r²SCAN predicts that Th₂Ga [I4/mcm, #140] has a states at the Fermi level per eV per atom of its element (Th 6d) of 0.73, a states at the Fermi level per eV per atom of its element (Th 5f) of 0.21, a states at the Fermi level per eV per atom of its element (Ga 4s) of 0.047 and a states at the Fermi level per eV per atom of its element (Ga 4p) of 0.44. r²SCAN gives Rh₆In₂C [Fm-3m, #225] a states at the Fermi level per eV per atom of its element (Rh 4d) of 0.89, a states at the Fermi level per eV per atom of its element (In 5s) of 0.19, a states at the Fermi level per eV per atom of its element (In 5p) of 0.094 and a states at the Fermi level per eV per atom of its element (C 2p) of 0.11.